Q: What does DFT (PBEsol) give for a neutral vacancy on the Ga sublattice in YGaO₃ in R32 (40-atom supercell, elemental reference states)?
A: The E_f is 7.97 eV.

Q: What does HSE06@PBE give for a sheet of WSeTe in P-3m1 (4 layers)?
A: The calculated E_g^dir is 1.968 eV.

Task: estimate the AM05 result for the (001) YNbO₄ surface in P2/c (7.9 Å slab).
Answer: electron affinity (EA) 3.47 eV

Task: estimate the PBE+D3(BJ) result for a neutral vacancy on the S sublattice in Al₄Se₃S in P3m1 (simulation box of 32 atoms).
Answer: mean radial displacement of the defect's first coordination shell (positive outward) -0.178 Å and largest atomic shift in the host crystal 0.179 Å

Task: estimate the DFT (PBE) result for Si3GeO8 in C2/m.
Answer: average volume per atom 8.5 Å³/atom

Q: What does r2SCAN meta-GGA give for TiO₂-II in Pbcn?
A: The E_f is -3.32 eV/atom.
In the lab, TiO2 (tetragonal (γ)) shows a formation enthalpy of -944 kJ/mol (298 K).

Q: What does rev-vdW-DF2 give for an ultrathin sheet of W₂S₃Se in Cm (3 monolayers) (remark: doubtful)?
A: The valence band maximum below the vacuum level is 4.73 eV.

Task: estimate the DFT (PBE) result for substitutional Ge on the Al site in Ta₅Al₂C₃ in R-3m (x_Ge = 25%).
Answer: lattice parameter along the a axis 3.117 Å, lattice parameter c 49.21 Å, mean dopant-site bond length (CN = 12) 2.942 Å and ΔV_atom/V_atom -0.218 %